formula, space group, system, theory, remark, result
"fully strained Si₀.₅Ge₀.₅(001)-(2×1) on the Si lattice, H-covered, in-plane strain −2.0%", -, "reaction Si2H6(g) + H* → SiH3* + SiH4(g) (exchange with a surface group; the molecule's Si atom gives one of its own H atoms to the leaving group, and takes the surface's) at a surface Si atom, 2.36 nm² slab cell", r2SCAN+rVV10, not checked against measurements; one random arrangement of the alloy, activation barrier from the adsorbed state 1.86 eV; transition-state energy relative to the separated reactants 1.51 eV; backward barrier from the adsorbed products 1.96 eV; effective energy barrier including the desorption step (largest climb from any state to any later state) 1.86 eV
aqueous cleavage of the Si-O bond of Si(OH)2-O in the ring Si(OH)2O(Si(OH)2O)3 (a cluster model of SiO2) by water, -, "3 additional explicit water molecules, pure water, associative mechanism", r2SCAN-D4/SMD//B3LYP-D4, this method missed its lab check; the change with temperature is unreliable, base-10 logarithm of the per-bond Eyring rate (s⁻¹) in neat water at 80 °C 0.9; base-10 logarithm of the per-bond Eyring rate (s⁻¹) in neat water at 160 °C 2.3
a-Ga₂O₃, -, "O atom (neighbours Ga at 1.80 Å (which has 4 O), Ga at 1.85 Å (4 O); 2.67 Å from the defect) at an O vacancy (charge +1; the missing O was bonded to 3 Ga; nearest metals Ga at 1.5 Å, Ga at 1.8 Å, Ga at 2.3 Å, Ga at 3.2 Å and Ga at 3.3 Å)", HSE06 on r2SCAN geometries, a learned potential made the glass; this form is never the stable one in HSE06, spin-up minus spin-down s-electron count in the atomic PAW sphere 0.005 electrons; p contribution to the atom's net spin in its projector augmented-wave (PAW) sphere 0.106 electrons
elementary step CH₃CH₂CH₃* → CH₃CH₂CH₂* + H* at the Al/Sc-terminated (111) surface of Al₃Sc, -, -, r2SCAN+rVV10//rev-vdW-DF2, the same calculation in rev-vdW-DF2 missed its lab check, "ETS − EIS, with the adsorbed reactant as initial state 1.40 eV; Ea,app (from the gas-phase reactant) 1.00 eV"
amorphous In-Ga-Zn oxide (In:Ga:Zn = 5:1:3), -, "In atom (bonded to 6 O at 2.07 to 2.41 Å), defect-free, quenched sample 4", r²SCAN, "such values missed their lab check, which had only other elements; a learned potential made the glass", ¹¹⁵In quadrupolar coupling constant C_Q -166 MHz; EFG tensor asymmetry 0.81
rutile TiO₂, "P4₂/mnm, no. 136", P at the Ti position (P_Ti), r2SCAN with HSE06 band edges, a further charge may be stable; this method missed its lab check, maximum stable charge state 1 e; lowest stable charge state 0.00 e
D022 TaPd3, I4/mmm, r2SCAN structure, LAK, -, ⟨vF⟩ 6.45 ×10⁵ m/s
"a 2-atom Ag cluster on TiN(111), with a full layer of O in the places of the next N", -, "lowest form found, unreacted with the surface", RPBE, the same calculation in r2SCAN+rVV10 missed its lab check; a cluster changed between flat and heaped in this method; an idealized termination, "energy released per atom when isolated adatoms aggregate into the cluster (positive if exothermic) 0.34 eV; single-atom removal energy, referenced to an isolated adatom on the surface 0.68 eV; formation energy per atom with respect to bulk metal 1.14 eV; average binding energy per atom of the supported cluster, free-atom reference (positive = bound) 0.87 eV"
ferroelectric o-phase (Pca21) Hf₀.₅Zr₀.₅O₂ (111) layer between two grounded Ru (0001) contacts, -, "6 cation planes thick, ordered alloy, hcp Ru strained to fit the film, abrupt single-domain model, polarization counted from cubic fluorite, with 1/2 O removed for each outermost cation at its top interface, polarized toward the top interface, at the interface that the polarization points toward", r2SCAN+rVV10, not checked against measurements, 2D density of O(film)···Ru(electrode) close contacts 4.4 per nm²; shortest O(film)–Ru(electrode) distance 2.16 angstrom; mean contact distance d(O_film–Ru_electrode) 2.25 angstrom; 2D density of Zr(film)···Ru(electrode) close contacts 19.9 per nm²; shortest Zr(film)–Ru(electrode) distance 2.62 angstrom; mean contact distance d(Zr_film–Ru_electrode) 3.21 angstrom
amorphous oxide of In and Zn in the atomic ratio 5:1, -, "In atom (bonded to 6 O; 2.73 Å from the defect) at interstitial H (charge -1; as a hydroxyl; nearest metals In at 2.6 Å, In at 2.7 Å, In at 2.8 Å, In at 2.9 Å and In at 2.9 Å)", r²SCAN, "not checked against measurements; a learned potential made the glass; it may ionize in a larger cell; metals trap two of the electrons, and in HSE06 such forms are almost never as stable as charge +1; includes a lasting rearrangement of the glass; without the cell's charged background, about 0.2 eV higher per unit of positive charge; with the core hole its sign may differ", "In 1s binding energy shift without final-state effects, relative to the In average in the defect-free film 0.33 eV; initial-state In 1s core-level shift (CLS) from the same atom's binding energy in the pristine structure -0.02 eV"
a-InGaZnO₄ (cooling rate 270 K/ps), -, "Zn atom (with a share of the trapped electrons; neighbours O at 1.95, 1.97 and 2.01 Å; nearest metal Ga at 2.56 Å; 1.66 Å from the defect) at an O vacancy (charge 0; the missing O was bonded to 1 In, 1 Ga and 2 Zn; nearest metals Zn at 1.7 Å, Zn at 1.7 Å, Ga at 1.7 Å, In at 2.4 Å and In at 3.4 Å)", HSE06 on r2SCAN geometries, such values missed their lab check; a learned potential made the glass; includes a lasting rearrangement of the glass, ⁶⁷Zn C_Q -9.6 MHz; EFG tensor asymmetry 0.61
"As–Te pair (neutral atoms, isolated)", -, "lowest state identified, atoms colliding head-on, vs. initial relative kinetic energy", scalar-relativistic LDA, not checked against measurements, minimum interatomic separation R_min in a collision at 1 eV 1.828 angstrom; minimum interatomic separation R_min in a collision at 3 eV 1.766 angstrom; minimum interatomic separation R_min in a collision at 10 eV 1.628 angstrom; minimum interatomic separation R_min in a collision at 30 eV 1.424 angstrom; minimum interatomic separation R_min in a collision at 100 eV 1.148 angstrom; minimum interatomic separation R_min in a collision at 300 eV 0.905 angstrom